Computed values

Task: estimate the HSE06 result for NbPd$_2$ (C2/m, no. 12).
Answer: electronic DOS in a window of about ±0.4 eV centered on the Fermi energy 0.495 states/eV per atom and maximum zone-centre vibrational frequency of the computational cell 220.3 cm⁻¹

Q: What does r²SCAN give for TiSTe (P$\bar{6}$m2, no. 187) (P = 1.5 GPa)?
A: The net magnetic moment μ is 0.02 Bohr magnetons per atom.

Q: What does GFN1-xTB (tight binding) give for InGa$_4$P$_3$As$_2$ (R3m, no. 160) (+0.5% strain applied along the [11$\bar{2}$0] axis)?
A: The average volume per atom is 23.5 Å^3/atom.

Q: What does r²SCAN give for 27R-SiC (uniaxially strained by +2% along [0001], zero transverse strain)?
A: The static dielectric constant is 10.1.
Experimentally, unstrained SiC (6H, P63mc) has a static permittivity of 9.66 (300 K).

Q: What does PET-OMat-S (machine-learned potential) give for AlPd3 (Pm-3m)?
A: The lowest Γ-point phonon frequency excluding acoustic modes (imaginary reported as negative) is 113.2 cm⁻¹.

Q: What does PET-MAD-S 1.6 (machine-learned potential) give for MgAuGaSe$_3$ (Cm, no. 8)?
A: The average volume per atom is 25.2 Å^3/atom.

Q: What does optB86b-vdW give for Mn$_8$N (Fm$\bar{3}$m, no. 225) (remark: doubtful: it includes the strain energy of another functional's geometry)?
A: The heat of formation is 0.38 eV atom⁻¹.

Q: What does PBEsol give for Be$_2$Mg$_2$Se$_3$Te (R3m, no. 160)?
A: The lowest Γ-point phonon frequency excluding acoustic modes (imaginary reported as negative) is 21.49 cm⁻¹.

Q: What does r²SCAN give for Ca$_2$Pd$_2$Li (Immm, no. 71)?
A: The ρ(300 K) is 6.7 μΩ·cm.

Task: estimate the r²SCAN+rVV10 result for Ga$_2$Al$_4$N$_5$P (P3m1, no. 156).
Answer: electronic DOS in a window of about ±0.4 eV centered on the Fermi energy 0.046 states/eV per atom

Q: What does PET-OMAD-S (machine-learned potential) give for ordered PbGe$_{0.5}$Sn$_{0.5}$ (P$\bar{4}$m2, no. 115)?
A: The bulk modulus B is 38 GPa.

Q: What does LDA give for Ga$_2$SiSe (I$\bar{4}$2d, no. 122) (+0.5% (100) biaxial strain)?
A: The calculated electronic band gap is 0.91 eV.

Task: estimate the r²SCAN result for GaAl$_4$As$_4$Sb (I$\bar{4}$m2, no. 119).
Answer: heat of formation -0.50 eV atom⁻¹

Q: What does PBEsol give for ordered Mg$_{0.2}$Hg$_{0.8}$Se (I$\bar{4}$m2, no. 119)?
A: The Hill-averaged shear modulus G$_H$ is 14.15 GPa, the aggregate Young's modulus Y (VRH) is 38.81 GPa, the C$_{11}$ is 75.45 GPa, the C$_{12}$ is 32.28 GPa, the C$_{13}$ is 44.91 GPa and the C$_{33}$ is 58.22 GPa.

Q: What does r²SCAN give for ordered BaTe$_{0.25}$Se$_{0.75}$ (R$\bar{3}$m, no. 166)?
A: The heat of formation is -2.31 eV atom⁻¹.

Q: What does HSE06 give for SrMgAgSn$_2$ (I$\bar{4}$m2, no. 119) (-1.5% strain applied along the [001] axis)?
A: The average volume per atom is 26.5 Å^3/atom.

Task: estimate the HSE06+D3(BJ) result for HfSnPtSe6 (R3) (+2.4% biaxial strain in the (0001) plane).
Answer: lowest Γ-point phonon frequency excluding acoustic modes (imaginary reported as negative) 39.98 cm⁻¹

Q: What does MACE-MPA-0 (machine-learned potential) give for NbIrCu$_4$ (F$\bar{4}$3m, no. 216)?
A: The Hill-averaged shear modulus G$_H$ is 89.65 GPa, the aggregate Young's modulus Y (VRH) is 238.3 GPa, the C$_{11}$ is 374.0 GPa, the C$_{12}$ is 161.0 GPa, the C$_{44}$ is 79.89 GPa and the ν$_{VRH}$ is 0.329.

Q: What does Stillinger-Weber (force field) give for Cd$_5$HgSTe$_5$ (P3m1, no. 156)?
A: The lowest Γ-point phonon frequency excluding acoustic modes (imaginary reported as negative) is 24.98 cm⁻¹.

Task: estimate the LDA result for NaLiPbGeS$_4$ (I$\bar{4}$, no. 82).
Answer: electron band mass 0.38 m0

Q: What does optB86b-vdW give for NbBTe (R$\bar{3}$m, no. 166)?
A: The electronic DOS in a window of about ±0.2 eV centered on the Fermi energy is 0.183 states/eV per atom.

Task: estimate the LDA result for ordered CdS$_{0.25}$Te$_{0.75}$ (R3m, no. 160).
Answer: heat of formation -0.41 eV atom⁻¹

Q: What does r²SCAN give for Cs$_2$K$_2$AgAuSb$_2$ (P$\bar{1}$, no. 2)?
A: The mean nearest-neighbour (NN) distance of gold for a coordination number of 2 is 2.667 angstrom.

Task: estimate the HSE06 result for BaPb2O3 (Imma) (on the lattice of BaSn2O3).
Answer: calculated electronic band gap 2.04 eV

Q: What does MACE-MPA-0 (machine-learned potential) give for Cs$_2$Hg$_3$Ti$_2$S$_8$ (P$\bar{1}$, no. 2)?
A: The average volume per atom is 31.4 Å^3/atom.

Q: What does PET-MAD-S 1.6+D3(BJ) (machine-learned potential) give for FrMgI$_3$ (P6$_3$/mmc, no. 194)?
A: The heat of formation is -1.71 eV atom⁻¹.

Q: What does G0W0+BSE give for wurtzite MgSe (+1% (0001) biaxial strain)?
A: The n(589 nm) with excitonic effects is 2.216.
Measurements on unstrained MgSe (phase not stated) find a refractive index of 2.44 (at 589 nm).

Q: What does PBEsol+DMFT give for TaTiCN (R3m)?
A: The largest lasting magnetic moment of any d shell in the paramagnetic regime is 0.072 μB, the largest instantaneous d-shell moment m$_{inst}$ is 1.504 μB and the quasiparticle mass enhancement 1/Z is 1.079.

Q: What does HSE06 give for Rb$_4$ZnP$_2$ (R$\bar{3}$m, no. 166)?
A: The C$_{13}$ is 6.94 GPa, the C$_{33}$ is 38.29 GPa, the C$_{44}$ is 4.38 GPa, the ν$_{VRH}$ is 0.298, the aggregate compressional wave velocity V$_P$ is 2.981 km s⁻¹ and the S-wave velocity of the polycrystalline material is 1.600 km s⁻¹.

Q: What does HSE06 give for ScGaB2N4 (Cmmm)?
A: The calculated electronic band gap is 0.00 eV.

Task: estimate the PBEsol result for Ba$_2$Al$_7$Sn (P$\bar{4}$m2, no. 115).
Answer: lowest Γ-point phonon frequency excluding acoustic modes (imaginary reported as negative) 64.49 cm⁻¹, ab-plane electron-phonon resistivity at 300 K 13.79 μΩ·cm, phonon-limited resistivity along the c axis at 300 K 101.4 μΩ·cm, electron-phonon coupling strength λ 0.318 and electron mean free path (EMFP) at 300 K 11.58 nm

Task: estimate the optB86b-vdW result for InGa$_2$Al$_3$As$_4$Bi$_2$ (Cm, no. 8) (remark: doubtful: it includes the strain energy of another functional's geometry).
Answer: heat of formation -0.15 eV atom⁻¹